| Formula | Space group | System | Functional | Remark | Result |
|---|---|---|---|---|---|
| the reaction C6H6* + O* → cyclo[CCHCHCHCHCH]* + OH* on Rh(100) | - | - | optB88-vdW//rev-vdW-DF2 | the same calculation in rev-vdW-DF2 missed its lab check | energy barrier measured from the isolated adsorbed reactants 1.31 eV |
| Pt on P's site in free-standing monolayer phosphorene | - | - | HSE06 hybrid DFT | the same atoms are lower as another defect; such sites, shapes and spins missed their lab check | N_↑ − N_↓ (q = -1) 0.0 μB; shortest Pt–P bond length, charge state -1 2.31 Å; net Bader charge of Pt in the -1 charge state -0.30 e |
| beta-Si3N4 | P63/m, hexagonal | rhodium interstitial defect (Rh(i)), charge 0, spin 1/2, about C1 symmetry, nucleus: Si with 4 N at 1.74 to 1.76 Å, 2.52 Å from the atom with the most spin | DD-PBE0 on HSE06 geometries | the isotropic part lacks core polarization | ²⁹Si isotropic hf coupling (Axx + Ayy + Azz)/3 5.35 MHz; ²⁹Si anisotropic hyperfine parameter b (with A∥ = a + 2b) 0.30 MHz |
| short-circuited Pt(001)/KNbO3(001)/Pt(001) capacitor with a tetragonal P4mm film | - | 16 cation layers, NbO2 below, KO above, fcc Pt lattice-matched to the film, abrupt interfaces, monodomain, polarization oriented toward the top interface, numbering from the bottom interface (P points away from it) | r²SCAN+rVV10 | not checked against measurements | cation ⟨q_Bader⟩ in cation layer 7 2.85 e; cation ⟨q_Bader⟩ in cation layer 8 0.83 e; cation ⟨q_Bader⟩ in cation layer 9 2.84 e; cation ⟨q_Bader⟩ in cation layer 10 0.83 e; cation ⟨q_Bader⟩ in cation layer 11 2.85 e; cation ⟨q_Bader⟩ in cation layer 12 0.83 e |